{"formula": "Na3MnH6", "sg": "R-3, No. 148", "case": "(11-20)-plane biaxial strain: -1.2%", "xc": "r2SCAN+rVV10", "calculated band gap [eV]": 0.57}
{"formula": "In3Al3NP5", "sg": "P3m1, No. 156", "case": "under uniaxial strain of +1% in the [1-100] direction", "xc": "PBEsol", "calculated band gap [eV]": 0.00}